{"compound": "cubic MgO", "space_group": "Fm-3m", "system": "Rh-for-Mg substitution, charge +2, spin 1/2, about D4h symmetry, nucleus: Mg with 6 O at 2.05 to 2.15 Å, 3.03 Å from the atom with the most spin, mean of 4 alike", "method": "PBEsol on HSE06 geometries", "magnesium-25 quadrupole coupling constant eQV_zz/h [MHz]": -2.71, "∫(ρ↑ − ρ↓) dV over the atom's Voronoi cell [electrons]": 0.005}